Relaxed structures from a DFT study of Se on P's site at the In core of the 30° Shockley partial in InP (F-43m)

They can include metastable forms and reference structures, such as a clean host or a free molecule. Learned potentials proposed many of the starting structures, and made any amorphous part.

The defect in the dipole's cell (In288P287Se, charge +1), relaxed in r2SCAN:
576
Lattice="22.3452 -20.4671 0.9988 21.172 20.4671 -0.9253 0 0 16.707" pbc="T T T"
P 13.006 9.791 -0.406
In 27.533 7.22 -0.265
P 27.512 9.775 -0.255
In 15.434 10.631 -0.275
In 29.9 10.656 -0.35
P 17.893 6.388 -0.228
P 25.136 6.37 -0.195
In 20.31 7.227 -0.193
P 20.282 9.782 -0.207
In 22.693 10.63 -0.203
P 15.467 13.193 -0.249
P 22.698 13.185 -0.161
In 17.891 14.041 -0.171
In 25.101 14.038 -0.198
P 17.967 16.599 -0.077
P 25.131 16.592 -0.113
In 20.389 17.469 -0.055
In 15.859 0.444 0.033
In 22.937 0.411 0.022
P 13.522 -0.478 0.14
In 27.996 -2.985 0.235
In 13.55 -3.031 0.293
P 30.529 -7.228 0.392
P 32.975 -3.742 0.368
In 11.178 -6.562 0.482
In 32.949 -6.324 0.484
P 11.227 -4.049 0.495
P 8.737 -7.276 0.622
In 6.346 -3.003 0.74
In 35.416 -2.934 0.849
P 6.395 -0.441 0.875
In 4.061 0.47 0.996
P 42.966 -0.44 1.102
In 40.572 0.421 1.168
P 4.409 3.004 1.247
P 35.623 -0.397 1.282
In 6.861 3.835 1.306
P 6.923 6.391 1.421
In 35.947 3.87 1.517
P 35.988 6.426 1.527
P 9.977 -0.637 1.633
In 9.361 7.207 1.617
In 31.069 7.337 1.574
P 11.892 2.923 1.718
P 33.533 3.125 1.668
P 31.133 9.854 1.735
In 11.795 10.673 1.664
In 14.302 3.828 1.843
P 14.244 6.384 1.763
P 28.745 6.377 1.832
P 16.653 9.787 1.824
In 26.301 10.633 1.834
In 28.816 3.811 1.872
P 21.521 6.375 1.903
In 16.668 7.229 1.851
In 23.927 7.224 1.892
P 23.899 9.779 1.883
In 19.072 10.633 1.881
P 19.092 13.191 1.921
P 26.303 13.185 1.877
In 21.505 14.045 1.936
P 31.265 -0.456 1.978
P 19.181 2.975 1.953
P 26.421 2.966 1.955
In 21.593 3.82 1.967
P 21.567 16.602 2.03
In 23.977 17.47 2.002
P 24.172 -0.444 2.108
In 12.245 0.413 2.143
In 19.345 0.426 2.133
In 26.571 0.408 2.069
P 16.945 -0.426 2.184
P 19.535 -17.484 2.297
In 21.942 -16.619 2.25
P 22.009 -14.061 2.335
In 24.425 -13.21 2.341
In 21.998 -6.392 2.339
P 21.928 -3.838 2.262
In 17.103 -2.978 2.298
In 24.341 -2.995 2.27
In 33.513 0.647 2.329
In 17.228 -13.189 2.388
P 24.446 -10.651 2.372
P 17.205 -10.637 2.425
In 19.617 -9.791 2.375
In 26.868 -9.807 2.417
P 19.584 -7.236 2.357
P 26.857 -7.248 2.385
In 14.756 -6.398 2.445
P 14.708 -3.845 2.408
P 29.232 -3.84 2.357
In 31.653 -2.959 2.394
In 12.385 -9.808 2.549
In 29.279 -6.398 2.46
In 9.963 -3.1 2.478
P 31.728 -10.684 2.561
P 12.357 -7.264 2.608
P 34.164 -7.218 2.6
In 7.528 -6.43 2.718
In 36.599 -6.4 2.828
P 7.56 -3.882 2.778
In 7.826 0.432 2.804
P 36.66 -3.839 2.919
In 39.109 -3.013 3.018
P 2.977 -0.439 3.103
P 39.377 -0.462 3.239
In 0.589 0.435 3.163
In 36.987 0.362 3.351
P 8.136 2.931 3.378
P 37.11 2.952 3.57
In 10.593 3.727 3.745
P 10.585 6.31 3.728
In 34.945 7.321 3.652
In 32.381 3.832 3.806
Se 32.347 6.529 3.806
In 13.001 7.215 3.834
P 13.006 9.788 3.772
In 29.903 10.669 3.832
In 27.535 7.251 3.915
P 27.512 9.799 3.92
In 15.43 10.637 3.902
P 15.456 13.201 3.929
P 15.525 2.971 3.969
P 30.007 2.958 3.963
In 17.952 3.818 4.026
In 25.212 3.819 4.037
P 17.886 6.374 3.951
P 25.144 6.377 3.978
In 20.303 7.223 3.986
P 20.285 9.78 3.97
In 22.696 10.635 3.975
P 22.714 13.193 4.014
In 17.881 14.041 4.011
In 25.12 14.054 3.98
In 30.116 0.364 4.107
P 22.812 2.969 4.063
P 17.946 16.598 4.114
P 25.191 16.614 4.062
In 20.366 17.463 4.127
P 27.725 -0.457 4.197
P 20.58 -0.438 4.207
In 15.66 0.427 4.236
In 22.973 0.417 4.188
P 23.134 -17.474 4.337
In 25.554 -16.611 4.342
In 20.721 -2.989 4.346
In 18.331 -16.63 4.395
P 25.631 -14.055 4.434
In 20.804 -13.208 4.429
P 23.208 -7.243 4.435
In 18.384 -6.39 4.449
P 18.318 -3.838 4.38
P 25.562 -3.849 4.378
In 27.981 -3.002 4.42
P 13.22 -0.434 4.369
P 18.392 -14.066 4.472
In 28.056 -13.208 4.501
P 20.814 -10.649 4.462
P 28.092 -10.646 4.517
In 16.019 -9.784 4.525
In 23.231 -9.8 4.457
P 15.977 -7.239 4.518
In 25.628 -6.405 4.462
P 32.991 -3.731 4.543
In 13.476 -2.983 4.475
P 13.601 -10.632 4.62
In 30.52 -9.796 4.63
P 30.534 -7.223 4.568
In 11.114 -6.355 4.671
In 32.954 -6.316 4.659
P 11.058 -3.767 4.689
P 8.731 -7.252 4.797
In 6.432 -2.996 4.908
In 35.458 -2.977 5.021
P 6.74 -0.438 4.998
In 4.295 0.429 5.138
In 33.597 0.642 5.136
P 42.886 -0.444 5.293
In 40.497 0.425 5.374
P 4.447 2.983 5.413
P 35.843 -0.473 5.484
In 6.885 3.818 5.463
P 6.934 6.38 5.584
In 35.974 3.88 5.674
P 35.989 6.433 5.759
In 9.365 7.207 5.786
In 11.795 10.674 5.839
P 11.841 2.888 5.925
P 33.581 3.103 5.888
P 14.229 6.361 5.945
P 31.126 9.866 5.912
In 14.273 3.797 6.032
In 28.803 3.813 6.047
P 28.72 6.377 6.001
In 16.656 7.217 6.026
P 16.648 9.778 5.997
In 26.299 10.627 6.023
P 19.188 2.974 6.126
P 26.41 2.964 6.131
In 21.599 3.82 6.143
P 21.523 6.374 6.078
In 23.93 7.222 6.067
In 31.045 7.352 6.054
P 23.898 9.776 6.06
In 19.069 10.626 6.056
P 19.094 13.185 6.092
P 26.296 13.178 6.06
In 21.507 14.044 6.108
P 31.47 -0.384 6.181
P 21.575 16.602 6.194
In 23.983 17.479 6.159
P 16.967 -0.436 6.281
P 24.144 -0.449 6.301
In 19.361 0.425 6.268
In 26.533 0.407 6.274
In 21.928 -16.616 6.43
P 21.924 -3.84 6.449
P 19.517 -17.482 6.476
P 22.003 -14.058 6.513
In 24.418 -13.199 6.519
P 24.447 -10.642 6.548
P 19.582 -7.236 6.543
In 21.995 -6.394 6.521
P 14.709 -3.855 6.535
P 29.26 -3.816 6.531
In 17.102 -2.987 6.455
In 24.337 -2.999 6.453
In 17.229 -13.186 6.58
P 17.205 -10.634 6.611
In 19.618 -9.79 6.557
In 26.871 -9.797 6.597
P 26.867 -7.237 6.562
In 14.761 -6.407 6.607
In 29.292 -6.381 6.637
In 31.683 -2.914 6.571
In 12.103 0.405 6.564
P 31.73 -10.685 6.735
In 12.384 -9.816 6.717
P 12.36 -7.273 6.699
P 34.161 -7.218 6.777
In 7.522 -6.446 6.908
In 9.926 -3.099 6.918
In 36.595 -6.403 7.018
P 7.528 -3.902 6.999
P 36.648 -3.845 7.128
In 39.087 -2.997 7.208
P 3.008 -0.427 7.191
In 7.682 0.449 7.231
In 0.612 0.436 7.28
P 39.313 -0.443 7.462
In 36.923 0.447 7.608
P 8.092 2.967 7.58
P 9.933 -0.628 7.742
P 37.105 3.006 7.764
In 10.562 3.747 7.942
P 10.576 6.325 7.907
In 34.769 7.298 7.852
P 13.006 9.791 7.948
In 32.354 3.888 7.97
P 32.366 6.447 7.986
In 12.997 7.219 8.01
In 29.896 10.658 8.029
P 15.554 2.976 8.142
P 29.993 2.992 8.137
P 17.893 6.388 8.126
In 27.526 7.221 8.116
P 20.283 9.782 8.147
P 27.509 9.775 8.099
In 15.434 10.631 8.079
P 15.467 13.193 8.105
In 30.174 0.439 8.214
P 22.807 2.964 8.244
In 17.967 3.837 8.197
In 25.21 3.813 8.221
P 25.13 6.369 8.16
In 20.311 7.227 8.162
In 22.693 10.63 8.153
P 22.698 13.185 8.193
In 17.89 14.041 8.183
In 25.101 14.038 8.159
P 25.131 16.592 8.241
P 27.781 -0.439 8.344
P 17.966 16.599 8.277
In 20.389 17.469 8.299
P 20.532 -0.434 8.393
In 15.859 0.444 8.387
In 22.936 0.41 8.377
P 23.141 -17.475 8.503
In 25.563 -16.614 8.5
In 20.702 -2.985 8.524
P 13.522 -0.478 8.493
In 18.338 -16.622 8.584
P 25.634 -14.057 8.599
In 20.808 -13.204 8.611
P 20.82 -10.646 8.64
In 23.235 -9.797 8.636
P 23.216 -7.241 8.612
In 18.367 -6.387 8.629
In 25.635 -6.397 8.638
P 18.294 -3.832 8.559
P 25.576 -3.84 8.553
In 13.55 -3.032 8.648
In 27.996 -2.986 8.589
P 18.399 -14.061 8.658
In 28.062 -13.221 8.668
P 28.093 -10.656 8.691
In 15.996 -9.787 8.707
P 15.956 -7.234 8.701
P 30.53 -7.229 8.745
P 32.976 -3.742 8.723
P 13.58 -10.621 8.807
In 30.519 -9.802 8.804
In 11.178 -6.562 8.841
In 32.95 -6.324 8.837
P 11.227 -4.049 8.848
P 8.736 -7.274 8.976
In 6.346 -3.003 9.094
In 35.417 -2.931 9.203
P 6.395 -0.441 9.228
In 4.061 0.47 9.35
P 42.965 -0.44 9.455
In 40.571 0.422 9.523
P 35.621 -0.397 9.635
P 4.409 3.004 9.6
In 6.861 3.835 9.66
P 6.923 6.391 9.775
In 35.931 3.884 9.873
P 35.974 6.436 9.912
P 9.977 -0.637 9.986
P 33.526 3.124 10.049
In 9.361 7.207 9.97
In 11.795 10.673 10.018
P 11.893 2.923 10.071
P 14.244 6.384 10.117
In 31.138 7.29 10.078
P 31.13 9.834 10.088
In 14.302 3.828 10.197
In 28.817 3.821 10.249
P 28.759 6.383 10.184
In 16.668 7.229 10.204
P 16.653 9.787 10.178
P 23.901 9.779 10.238
In 19.072 10.633 10.235
In 26.306 10.629 10.197
P 26.304 13.183 10.231
P 31.265 -0.457 10.333
P 19.181 2.975 10.306
P 26.422 2.965 10.311
In 21.592 3.82 10.322
P 21.52 6.375 10.258
In 23.928 7.223 10.251
P 19.092 13.191 10.274
In 21.505 14.045 10.291
In 26.572 0.41 10.425
P 21.567 16.602 10.384
In 23.977 17.469 10.356
P 16.945 -0.427 10.538
P 24.172 -0.444 10.462
In 12.245 0.413 10.496
In 19.345 0.426 10.487
In 21.941 -16.62 10.605
P 21.928 -3.838 10.616
In 24.341 -2.995 10.624
P 19.533 -17.485 10.653
P 22.009 -14.062 10.689
In 24.425 -13.21 10.695
P 24.446 -10.652 10.725
In 19.616 -9.791 10.73
P 19.584 -7.237 10.711
P 26.857 -7.248 10.738
In 21.997 -6.392 10.693
P 29.232 -3.84 10.711
In 17.103 -2.979 10.653
In 31.652 -2.957 10.748
In 33.51 0.653 10.686
In 17.207 -13.19 10.753
P 17.205 -10.637 10.781
In 26.868 -9.807 10.77
In 14.754 -6.4 10.803
In 29.279 -6.398 10.814
P 14.708 -3.846 10.762
In 9.963 -3.1 10.832
P 31.728 -10.685 10.915
In 12.373 -9.811 10.928
P 12.357 -7.265 10.964
P 34.164 -7.218 10.953
In 7.529 -6.43 11.075
P 7.56 -3.882 11.132
In 36.598 -6.4 11.181
In 7.826 0.432 11.158
P 36.66 -3.84 11.273
In 39.107 -3.01 11.372
P 2.977 -0.439 11.457
In 0.588 0.435 11.517
P 39.372 -0.46 11.592
In 36.983 0.369 11.704
P 8.136 2.931 11.731
P 37.101 2.957 11.924
In 34.779 7.272 12.016
In 10.593 3.727 12.099
P 10.585 6.31 12.081
P 13.006 9.788 12.126
In 32.375 3.979 12.16
P 32.351 6.509 12.153
In 13.001 7.215 12.187
In 29.92 10.662 12.188
P 15.525 2.971 12.323
P 30.034 2.963 12.317
P 17.886 6.374 12.305
P 25.149 6.377 12.333
In 20.304 7.223 12.341
In 27.549 7.238 12.273
P 20.285 9.78 12.324
P 27.523 9.792 12.274
In 15.43 10.637 12.256
In 22.697 10.634 12.329
P 15.455 13.201 12.283
In 25.122 14.053 12.334
P 22.811 2.968 12.417
In 17.951 3.818 12.38
In 25.211 3.82 12.391
P 22.715 13.193 12.368
In 17.88 14.041 12.364
P 25.191 16.614 12.416
In 22.973 0.416 12.542
In 30.119 0.38 12.46
P 17.945 16.599 12.467
In 20.365 17.463 12.481
P 27.73 -0.455 12.55
P 20.58 -0.438 12.56
In 15.66 0.427 12.589
P 23.134 -17.475 12.691
In 18.322 -16.63 12.75
In 25.554 -16.611 12.695
P 18.318 -3.84 12.733
P 25.563 -3.848 12.731
In 20.72 -2.989 12.699
P 13.22 -0.434 12.722
P 18.392 -14.066 12.826
P 25.631 -14.055 12.788
In 20.802 -13.208 12.782
P 20.815 -10.649 12.816
In 23.231 -9.8 12.81
P 23.208 -7.243 12.789
In 18.381 -6.392 12.802
In 25.628 -6.404 12.816
In 13.476 -2.983 12.829
In 27.982 -2.999 12.773
In 28.056 -13.208 12.854
P 28.092 -10.646 12.87
In 16.006 -9.794 12.879
P 15.977 -7.245 12.872
P 30.534 -7.223 12.921
P 32.991 -3.731 12.896
P 13.605 -10.654 12.975
In 30.52 -9.797 12.983
In 11.113 -6.353 13.025
In 32.953 -6.316 13.012
P 11.058 -3.765 13.043
P 8.733 -7.254 13.152
In 6.433 -2.996 13.262
In 35.458 -2.974 13.373
P 6.74 -0.438 13.352
In 4.295 0.429 13.491
In 33.594 0.645 13.485
P 42.884 -0.444 13.646
In 40.495 0.425 13.726
P 35.841 -0.474 13.837
P 4.447 2.983 13.766
In 6.885 3.818 13.817
P 6.934 6.38 13.938
In 35.957 3.892 14.028
P 35.984 6.442 14.089
In 9.365 7.207 14.139
P 33.569 3.101 14.213
In 31.132 7.301 14.243
In 11.795 10.674 14.193
P 11.841 2.888 14.279
P 14.229 6.361 14.298
P 31.129 9.842 14.267
In 14.273 3.797 14.386
In 28.805 3.827 14.377
P 21.524 6.375 14.432
P 28.755 6.388 14.354
In 16.656 7.217 14.379
In 23.932 7.221 14.419
P 16.648 9.778 14.35
P 23.901 9.776 14.414
In 19.069 10.627 14.409
In 26.305 10.623 14.369
P 19.094 13.185 14.445
P 26.298 13.175 14.414
P 31.47 -0.386 14.533
P 19.188 2.975 14.48
P 26.413 2.966 14.483
In 21.598 3.82 14.496
In 21.507 14.044 14.461
P 21.575 16.602 14.548
In 23.983 17.479 14.512
P 16.967 -0.436 14.634
In 19.361 0.425 14.621
In 26.535 0.411 14.624
P 24.146 -0.448 14.655
P 19.516 -17.482 14.828
In 21.927 -16.616 14.783
P 21.924 -3.839 14.802
In 17.102 -2.987 14.808
In 24.337 -2.998 14.805
P 22.004 -14.058 14.864
In 17.215 -13.186 14.924
In 24.419 -13.199 14.872
P 24.448 -10.642 14.901
In 19.617 -9.79 14.909
P 19.583 -7.236 14.896
P 26.867 -7.237 14.915
In 21.996 -6.394 14.874
P 14.71 -3.855 14.888
P 29.259 -3.817 14.883
In 31.682 -2.913 14.922
In 12.103 0.405 14.918
P 17.207 -10.634 14.962
In 12.374 -9.817 15.048
In 26.871 -9.797 14.95
In 14.76 -6.407 14.957
In 29.291 -6.381 14.99
P 31.729 -10.685 15.089
P 12.361 -7.272 15.051
P 34.161 -7.218 15.13
In 7.523 -6.446 15.259
In 9.926 -3.099 15.271
In 36.595 -6.403 15.371
P 7.528 -3.902 15.353
P 36.647 -3.845 15.481
P 3.008 -0.427 15.544
In 39.087 -2.997 15.561
In 0.612 0.436 15.632
In 7.682 0.449 15.585
P 39.313 -0.443 15.816
P 8.092 2.967 15.934
In 36.923 0.447 15.956
P 9.933 -0.627 16.097
P 37.105 3.005 16.11
In 34.771 7.298 16.176
In 10.561 3.747 16.295
In 32.354 3.889 16.291
P 10.575 6.325 16.26
P 32.367 6.447 16.298
In 12.996 7.219 16.364
P 15.554 2.976 16.495
P 29.994 2.992 16.475
In 30.175 0.44 16.561
P 22.807 2.965 16.597
In 17.967 3.837 16.55
In 25.211 3.814 16.568
P 20.533 -0.433 16.746
P 27.782 -0.439 16.696
P 23.141 -17.475 16.855
In 18.338 -16.622 16.934
In 25.563 -16.614 16.853
P 18.294 -3.831 16.912
P 25.576 -3.84 16.906
In 20.702 -2.985 16.877
P 18.402 -14.061 16.999
P 25.634 -14.057 16.953
In 20.81 -13.204 16.961
In 28.062 -13.221 17.021
P 28.093 -10.656 17.044
P 20.821 -10.646 16.993
In 23.236 -9.797 16.989
P 23.216 -7.24 16.965
In 18.367 -6.386 16.981
In 25.635 -6.396 16.991
P 13.581 -10.621 17.144
In 15.997 -9.787 17.053
P 15.957 -7.234 17.052
In 30.519 -9.802 17.158
